Computed values

Within r2SCAN, Zr$_2$Si/Si (001), with P segregated at the interface is found to have an interfacial energy per unit area (γ$_{int}$) of 0.44 J m⁻².

Within r2SCAN+rVV10 with HSE06 band edges, the InSe/SnS$_2$ vdW heterojunction is found to have a conduction band offset ΔE$_c$ (positive if lower in SnS$_2$) of 0.838 eV.